Task: estimate the r²SCAN result for wurtzite Ga0.75Sc0.25N with Y on 2.08% of the cation sites (stress-free, one quasi-random Ga35Sc12YN48 cell, uniform polarization reversal through the layered hexagonal structure) (remark: not checked against measurements).
Answer: switching barrier 268.5 meV per formula unit and energy of the reversed state relative to the start, with the dopants left in place 4.4 meV per formula unit

Q: What does rev-vdW-DF2 with HSE06 band edges give for chlorine substituting for fluorine (Cl_F) in α-AlF3 (chemical potentials referenced to the elemental phases) (remark: not checked against measurements)?
A: The formation energy with Fermi level in mid gap is 3.78 eV and the most stable charge with Fermi level in mid gap is 0.00 e.